First-principles data

formula & functional & length of the new niobium–chlorine bond in the first reaction product [Å] & Mayer bond order of the first product's new niobium–chlorine bond & Hirshfeld charge q(Nb) in the first product [e] & length of the newly formed H–C bond in the second product [Å] & Mayer bond order of the new H-C bond in the second product \\
\hline
gas-phase protolysis NbH3Cp2 + HCl → NbH3CpCl + CpH & ωB97X-D3(BJ) & 2.30 & 1.00 & 0.51 & 1.11 & 0.92 \\